According to r2SCAN meta-GGA, MgZr₄C₃ (R-3m) has an interband ε2 (3 eV) of 11 and an interband ε2 (5 eV) of 7.7.
According to r2SCAN+rVV10, FrPtP (P2₁/c) has an interband ε2 (3 eV) of 6.2 and an interband ε2 (5 eV) of 5.3.
According to r2SCAN meta-GGA, Sr₃Ir₄Ga₄ (I-43m) has an interband ε2 (3 eV) of 4.7 and an interband ε2 (5 eV) of 7.1.
According to r2SCAN meta-GGA, Ag₂Au₆Si (P-62m) has an interband ε2 (0.5 eV) of 103, an interband ε2 (0.75 eV) of 73, an interband ε2 (1 eV) of 49, an interband ε2 (1.25 eV) of 36, an interband ε2 (1.5 eV) of 31 and an interband ε2 (2 eV) of 13.
According to r2SCAN meta-GGA, CaAg₂Au₄Ga (R-3m) has an interband ε2 (3 eV) of 5.5 and an interband ε2 (5 eV) of 4.5.
According to r2SCAN meta-GGA, Y₅Pd₄Zn (P4/mmm) has an interband ε2 (3 eV) of 5.6 and an interband ε2 (5 eV) of 9.9.
According to r2SCAN meta-GGA, MgIn₂ (Cmcm) has an interband ε2 (0.5 eV) of 174, an interband ε2 (0.75 eV) of 116, an interband ε2 (1 eV) of 95, an interband ε2 (1.25 eV) of 47, an interband ε2 (1.5 eV) of 30 and an interband ε2 (2 eV) of 12.
At the r2SCAN meta-GGA level, Ti₃MnCo₄ (R-3m) shows an interband ε2 (3 eV) of 29 and an interband ε2 (5 eV) of 8.8.
According to r2SCAN meta-GGA, BaRh₂GaP (I4mm) has an interband ε2 (3 eV) of 12 and an interband ε2 (5 eV) of 4.7.
At the r2SCAN+rVV10 level, FrGaP (Immm) shows an interband ε2 (3 eV) of 4.2 and an interband ε2 (5 eV) of 7.4.
According to r2SCAN meta-GGA, HfRh₆As₄ (P-6m2) has an interband ε2 (0.5 eV) of 51, an interband ε2 (0.75 eV) of 33, an interband ε2 (1 eV) of 21, an interband ε2 (1.25 eV) of 21, an interband ε2 (1.5 eV) of 21 and an interband ε2 (2 eV) of 21.
At the r2SCAN meta-GGA level, Y3Mg3Ir2Cu (P-62m) shows an interband ε2 (0.5 eV) of 88, an interband ε2 (0.75 eV) of 50, an interband ε2 (1 eV) of 42, an interband ε2 (1.25 eV) of 37, an interband ε2 (1.5 eV) of 24 and an interband ε2 (2 eV) of 18.
At the r2SCAN meta-GGA level, RuRh₂ (I4/mmm) shows an interband ε2 (0.5 eV) of 216, an interband ε2 (0.75 eV) of 147, an interband ε2 (1 eV) of 90, an interband ε2 (1.25 eV) of 66, an interband ε2 (1.5 eV) of 51 and an interband ε2 (2 eV) of 39.
At the r2SCAN meta-GGA level, Ti₂AuAl (P4/mmm) shows an interband ε2 (3 eV) of 13 and an interband ε2 (5 eV) of 8.0.
At the r2SCAN meta-GGA level, TiZn₄ (Imma) shows an interband ε2 (3 eV) of 12 and an interband ε2 (5 eV) of 13.
According to r2SCAN meta-GGA, BaAgAuZn (R3m) has an interband ε2 (3 eV) of 4.0 and an interband ε2 (5 eV) of 4.2.
According to r2SCAN meta-GGA, MgPt₅Si (P4/mmm) has an interband ε2 (0.5 eV) of 31, an interband ε2 (0.75 eV) of 40, an interband ε2 (1 eV) of 35, an interband ε2 (1.25 eV) of 30, an interband ε2 (1.5 eV) of 31 and an interband ε2 (2 eV) of 23.
At the r2SCAN meta-GGA level, V₄WRu₅ (P4/mmm) shows an interband ε2 (3 eV) of 35 and an interband ε2 (5 eV) of 13.
According to r2SCAN meta-GGA, Ir₅In₃ (Cmmm) has an interband ε2 (3 eV) of 13 and an interband ε2 (5 eV) of 7.5.
According to r2SCAN meta-GGA, YAu5 (P-62m) has an interband ε2 (0.5 eV) of 59, an interband ε2 (0.75 eV) of 42, an interband ε2 (1 eV) of 28, an interband ε2 (1.25 eV) of 20, an interband ε2 (1.5 eV) of 13 and an interband ε2 (2 eV) of 13.
According to r2SCAN meta-GGA, YInSn₂ (I4/mmm) has an interband ε2 (0.5 eV) of 67, an interband ε2 (0.75 eV) of 54, an interband ε2 (1 eV) of 51, an interband ε2 (1.25 eV) of 47, an interband ε2 (1.5 eV) of 41 and an interband ε2 (2 eV) of 39.
At the r2SCAN+rVV10 level, AgCd₂GaSe₂S₂ (Pm) shows an interband ε2 (3 eV) of 3.1 and an interband ε2 (5 eV) of 7.6.
At the r2SCAN meta-GGA level, Ag8Ga2Al (C2/m) shows an interband ε2 (0.5 eV) of 87, an interband ε2 (0.75 eV) of 50, an interband ε2 (1 eV) of 32, an interband ε2 (1.25 eV) of 21, an interband ε2 (1.5 eV) of 16 and an interband ε2 (2 eV) of 12.
At the r2SCAN meta-GGA level, Y2Ag4Zn3 (Fmmm) shows an interband ε2 (3 eV) of 9.4 and an interband ε2 (5 eV) of 7.6.
According to r2SCAN meta-GGA, NbMo₄Ir₅ (P4/mmm) has an interband ε2 (0.5 eV) of 31, an interband ε2 (0.75 eV) of 27, an interband ε2 (1 eV) of 33, an interband ε2 (1.25 eV) of 36, an interband ε2 (1.5 eV) of 35 and an interband ε2 (2 eV) of 34.
At the r2SCAN meta-GGA level, Pd6Pt2Ge (P-1) shows an interband ε2 (3 eV) of 11 and an interband ε2 (5 eV) of 5.9.
At the r2SCAN meta-GGA level, MgPd4Ga2Al (R-3m) shows an interband ε2 (3 eV) of 7.0 and an interband ε2 (5 eV) of 6.9.
According to r2SCAN meta-GGA, LaPt₂GeSi (P4/nmm) has an interband ε2 (3 eV) of 8.0 and an interband ε2 (5 eV) of 8.3.
According to r2SCAN meta-GGA, InGa₃ (P6₃/mmc) has an interband ε2 (0.5 eV) of 194, an interband ε2 (0.75 eV) of 156, an interband ε2 (1 eV) of 78, an interband ε2 (1.25 eV) of 45, an interband ε2 (1.5 eV) of 34 and an interband ε2 (2 eV) of 13.
At the r2SCAN meta-GGA level, Ti₄GeSi₃ (P2₁/m) shows an interband ε2 (0.5 eV) of 73, an interband ε2 (0.75 eV) of 49, an interband ε2 (1 eV) of 37, an interband ε2 (1.25 eV) of 31, an interband ε2 (1.5 eV) of 24 and an interband ε2 (2 eV) of 18.
At the r2SCAN meta-GGA level, CaSc2Zn3 (P4/mmm) shows an interband ε2 (3 eV) of 11 and an interband ε2 (5 eV) of 5.8.
At the r2SCAN meta-GGA level, GdPb3 (Pm-3m) shows an interband ε2 (3 eV) of 12 and an interband ε2 (5 eV) of 7.3.